* the gas-phase ion-pair formation e⁻ + InMeCl2 → InMeCl⁺ + Cl⁻ + e⁻: r2SCAN-D4//ωB97X-D3(BJ) (remark: not checked against measurements) thermochemical threshold energy at 0 K 7.34 eV
* RhBr₂⁺ formation from gas-phase RhClBr₂ (e⁻ + RhClBr₂ → RhBr₂⁺ + Cl + 2e⁻): r2SCAN-D4//ωB97X-D3(BJ) (remark: not checked against measurements; a ground state's spin is unsure) thermochemical threshold energy at 0 K 11.78 eV
* gas-phase dissociative ionization e⁻ + SiMe3(NiPr2) → SiMe2(NiPr2) + CH3⁺ + 2 e⁻: r2SCAN-D4//ωB97X-D3(BJ) (remark: not checked against measurements) thermochemical threshold energy at 0 K 13.66 eV
* gas-phase reaction e + MnI → I⁺ + Mn + 2e: PBE0-D3(BJ)//ωB97X-D3(BJ) (remark: not checked against measurements; includes a large, rough spin-orbit shift) thermochemical threshold energy at 0 K 12.88 eV
* dissociative (e,2e) reaction of gas-phase SiCl₂Br₂ leading to neutral SiClBr₂ and the Cl⁺ ion: B2GP-PLYP-D3(BJ)//ωB97X-D3(BJ) (remark: not checked against measurements) thermochemical threshold energy at 0 K 17.36 eV
* the gas-phase ion-pair formation e⁻ + HNSi → NH⁻ + Si⁺ + e⁻, parent molecule: iminosilylene: CCSD(T)//ωB97X-D3(BJ) (remark: not checked against measurements) thermochemical threshold energy at 0 K 14.30 eV
* gas-phase dissociative electron attachment e⁻ + Ru(EtCp)(CO) → Ru(CO)⁻ + EtCp: B2GP-PLYP-D3(BJ)//ωB97X-D3(BJ) (remark: not checked against measurements; spin-contaminated) thermochemical threshold energy at 0 K 2.74 eV
* the gas-phase dissociative electron attachment e⁻ + Ru(cod)(CO)3 → Ru(CO)3⁻ + cod, cod: 1,5-cyclooctadiene: r2SCAN-D4//ωB97X-D3(BJ) (remark: not checked against measurements) thermochemical threshold energy at 0 K 0.52 eV
* gas-phase dissociative electron attachment e⁻ + GaCl2(SMe) → GaCl2⁻ + SMe: r2SCAN-D4//ωB97X-D3(BJ) (remark: not checked against measurements) thermochemical threshold energy at 0 K 0.22 eV
* CrCl₃⁻ + Cl dissociation channel of electron attachment to an isolated CrCl₄ molecule: CCSD(T)//ωB97X-D3(BJ) (remark: not checked against measurements; a large triples correction) thermochemical threshold energy at 0 K -1.13 eV
* dissociative electron capture by gaseous RhH(CO)₃ to form the RhH(CO)₂⁻ anion and neutral CO: CCSD(T)//ωB97X-D3(BJ) (remark: not checked against measurements) thermochemical threshold energy at 0 K 0.19 eV
* gas-phase dissociative ionization e⁻ + As(SiMe3)Cl2 → AsCl2⁺ + SiMe3 + 2 e⁻: B2GP-PLYP-D3(BJ)//ωB97X-D3(BJ) (remark: not checked against measurements) thermochemical threshold energy at 0 K 11.38 eV
* reaction CBr(g) + e⁻ → C⁺(g) + Br⁻(g) + e⁻: r2SCAN-D4//ωB97X-D3(BJ) (remark: not checked against measurements) thermochemical threshold energy at 0 K 11.93 eV
* gas-phase DEA channel TiH₃(SH) + e⁻ → TiH₃ + SH⁻: CCSD(T)//ωB97X-D3(BJ) (remark: not checked against measurements) thermochemical threshold energy at 0 K 1.12 eV
* the gas-phase ion-pair formation e⁻ + SnMe2(OMe)2 → SnMe(OMe)2⁺ + CH3⁻ + e⁻: ωB97M-V//ωB97X-D3(BJ) (remark: not checked against measurements) thermochemical threshold energy at 0 K 9.87 eV
* gas-phase dissociative ionization e⁻ + IrCp(CO)(PH3) → IrCp(PH3)⁺ + CO + 2 e⁻: r2SCAN-D4//ωB97X-D3(BJ) (remark: not checked against measurements) thermochemical threshold energy at 0 K 9.54 eV
* the gas-phase dissociative electron attachment e⁻ + SbEtCl2 → SbEtCl⁻ + Cl: CCSD(T)//ωB97X-D3(BJ) (remark: not checked against measurements) thermochemical threshold energy at 0 K 1.98 eV
* gas-phase ion-pair dissociation e⁻ + SiClBrI → SiClBr⁺ + I⁻ + e⁻: CCSD(T)//ωB97X-D3(BJ) (remark: not checked against measurements) thermochemical threshold energy at 0 K 7.82 eV
* gas-phase dissociative electron attachment e⁻ + Zn(OSiMe3)2 → Zn(OSiMe3) + OSiMe3⁻: B2GP-PLYP-D3(BJ)//ωB97X-D3(BJ) (remark: not checked against measurements) thermochemical threshold energy at 0 K 1.55 eV
* gas-phase ion-pair formation e⁻ + AsH2(tBu) → AsH(tBu)⁺ (rearranged) + H⁻ + e⁻: ωB97M-V//ωB97X-D3(BJ) (remark: not checked against measurements) thermochemical threshold energy at 0 K 9.97 eV
* the gas-phase dissociative electron attachment e⁻ + HNSi → NH⁻ + Si, parent molecule: iminosilylene: PBE0-D3(BJ)//ωB97X-D3(BJ) (remark: not checked against measurements) thermochemical threshold energy at 0 K 6.02 eV
* gas-phase ion-pair formation e⁻ + TaCl4(dmp) → TaCl3(dmp)⁺ + Cl⁻ + e⁻, dmp: 3-dimethylaminopropyl: ωB97M-V//ωB97X-D3(BJ) (remark: not checked against measurements) thermochemical threshold energy at 0 K 6.31 eV
* gas-phase ion-pair dissociation e⁻ + PbOF₂ → PbOF⁺ + F⁻ + e⁻: r2SCAN-D4//ωB97X-D3(BJ) (remark: not checked against measurements; a ground state's spin is unsure) thermochemical threshold energy at 0 K 8.94 eV
* gas-phase dissociative electron attachment e⁻ + InCl2(OSiMe3) → InCl(OSiMe3) + Cl⁻: B2GP-PLYP-D3(BJ)//ωB97X-D3(BJ) (remark: not checked against measurements) thermochemical threshold energy at 0 K 0.18 eV
* SiFCl₂⁻ + Cl dissociation channel of electron attachment to an isolated SiFCl₃ molecule: ωB97M-V//ωB97X-D3(BJ) (remark: not checked against measurements) thermochemical threshold energy at 0 K 1.95 eV
* Hf(OH)⁻ + Cl dissociation channel of electron attachment to an isolated HfCl(OH) molecule: CCSD(T)//ωB97X-D3(BJ) (remark: not checked against measurements; the spin-orbit correction may lower a closed shell slightly too much) thermochemical threshold energy at 0 K 5.24 eV
* gas-phase ion-pair formation e⁻ + SiCl2(NEt2) → SiCl2⁻ + NEt2⁺ (rearranged) + e⁻: r2SCAN-D4//ωB97X-D3(BJ) (remark: not checked against measurements) thermochemical threshold energy at 0 K 6.22 eV
* gas-phase dissociative ionization e⁻ + AlMe2(dmae) → AlMe(dmae)⁺ + CH3 + 2 e⁻, dmae: 2-dimethylaminoethoxo: r2SCAN-D4//ωB97X-D3(BJ) (remark: not checked against measurements) thermochemical threshold energy at 0 K 8.41 eV
* gas-phase dissociative ionization e⁻ + WOCl4(NCMe) → WCl4(NCMe)⁺ + O + 2 e⁻, NCMe: acetonitrile: B2GP-PLYP-D3(BJ)//ωB97X-D3(BJ) (remark: not checked against measurements) thermochemical threshold energy at 0 K 13.33 eV
* ionizing electron–Si(NCO)₂ collision producing Si(NCO) + NCO⁺ + 2e in the gas phase: B2GP-PLYP-D3(BJ)//ωB97X-D3(BJ) (remark: not checked against measurements) thermochemical threshold energy at 0 K 16.54 eV
* the gas-phase dissociative electron attachment e⁻ + Mo(NMe2)4 → Mo(NMe2)3⁻ + NMe2: r2SCAN-D4//ωB97X-D3(BJ) (remark: not checked against measurements) thermochemical threshold energy at 0 K 2.53 eV
* the gas-phase ion-pair formation e⁻ + CH3CO → CH2=C=O⁺ + H⁻ + e⁻, parent molecule: acetyl radical: B2GP-PLYP-D3(BJ)//ωB97X-D3(BJ) (remark: not checked against measurements) thermochemical threshold energy at 0 K 10.75 eV